When the reaction O-H* + Ir(acac)3 → O-Ir(acac)2* + Hacac (Ir(acac)3 = tris(acetylacetonato)iridium) at a full inhibitor layer of (dimethylamino)trimethylsilane (bound by SiMe3(NMe2) + H* → SiC3H9* + C2H7N; 2.8 per nm²), less one molecule per cell, on amorphous SiO2 surface with an OH density of 4.1 nm⁻² (1.45 nm² cell, gas at 10 Pa) is calculated with transition-state theory on optB88-vdW//r2SCAN+rVV10 (remark: not checked against measurements; one patch of a glass that a learned potential made; the slab has a lower form; with estimated vibrations), the common logarithm of k_des in s⁻¹ for the volatile product at 250 °C is 10.2.

We ran transition-state theory on r2SCAN+rVV10 on the reaction MoH(C5H5)2* + H2 → MoH2(C5H5)* + CpH on Cu2O(100) with 5.6 bridging OH per nm² (a model of copper's native oxide), carrying the product of MoCp2H2 → MoH(C5H5)2* + H* (1.43 nm² cell, gas at 10 Pa) (remark: not checked against measurements) and found that its common logarithm of k_des in s⁻¹ for the volatile product at 250 °C is 8.3 and its log10 of the fraction of impinging molecules that react at 250 °C is -21.3.

We ran transition-state theory on ωB97M-V//r2SCAN+rVV10 on the reaction NH2* + OctPO3H2 → C8H18O3P* + NH3 (OctPO3H2 = octylphosphonic acid) on amorphous Si3N4 with surface densities of 4.3 NH2 and 4.3 NH per nm² (2.33 nm² cell, gas at 10 Pa) (remark: not checked against measurements; its edge-sharing tetrahedra may be unusually reactive; one patch of a glass that a learned potential made; other bonds change too; the slab has a lower form) and found that its common logarithm of k_des in s⁻¹ for the volatile product at 250 °C is 11.0.

When the reaction MoO2(acac)* + H2 → MoHO2* + Hacac on hydroxylated monoclinic ZrO2(-111), with 4.5 bridging OH per nm², carrying the product of O-H* + MoO2(acac)2 → O-MoO2(acac)* + Hacac (1.33 nm² cell, gas at 10 Pa) is calculated with transition-state theory on r2SCAN+rVV10 (remark: not checked against measurements), the common logarithm of k_des in s⁻¹ for the volatile product at 250 °C is 10.7 and the log10 of the fraction of impinging molecules that react at 250 °C is -15.7.

We ran transition-state theory on r2SCAN+rVV10 on the reaction C4H9S* → C4H8 + SH* at a full inhibitor layer of butanethiol (bound by BuSH → C4H9S* + H*; 5.1 per nm²) on pristine C54-TiSi2(001) (1.57 nm² cell) (remark: this method missed its lab check on layers' densities and losses; the slab has a lower form; with estimated vibrations) and found that its common logarithm of k_des in s⁻¹ for the volatile product at 250 °C is 12.4.

When the reaction F* + HfCl4 → Cl* + HfFCl3 on a-Al2O3 surface covered with fluorine at 7.2 atoms/nm² (1.11 nm² cell, gas at 10 Pa) is calculated with transition-state theory on optB88-vdW//r2SCAN+rVV10 (remark: not checked against measurements; one patch of a glass that a learned potential made; other bonds change too; the slab has a lower form), the common logarithm of k_des in s⁻¹ for the volatile product at 250 °C is 3.7.

When the reaction [C2H3O2]* + Ru(C6H6)(chd) → [C2H3O2]Ru(C6H6)* + chd (Ru(C6H6)(chd) = (benzene)(1,3-cyclohexadiene)ruthenium) at a full inhibitor layer of acetic acid (bound by AcOH → C2H3O2* + ½ H2; 5.6 per nm²) on clean (100) surface of TiN (1.78 nm² cell, gas at 10 Pa) is calculated with transition-state theory on optB88-vdW//r2SCAN+rVV10 (remark: not checked against measurements; a spectator ligand has slipped on or left its metal; with estimated vibrations), the common logarithm of k_des in s⁻¹ for the volatile product at 250 °C is 12.1.

We ran transition-state theory on rev-vdW-DF2//r2SCAN+rVV10 on the reaction O-H* + Hf(NEtMe)4 → O-Hf(NEtMe)3* + HNEtMe (Hf(NEtMe)4 = tetrakis(ethylmethylamido)hafnium) at a full inhibitor layer of (dimethylamino)trimethylsilane (bound by SiMe3(NMe2) + H* → SiC3H9* + C2H7N; 2.5 per nm²) on amorphous HfO2 surface with an OH density of 6.7 nm⁻² (1.19 nm² cell, gas at 10 Pa) (remark: not checked against measurements; a surface atom is drawn up, over an unknown barrier; one patch of a glass that a learned potential made; other bonds change too; with estimated vibrations) and found that its common logarithm of k_des in s⁻¹ for the volatile product at 250 °C is 11.9.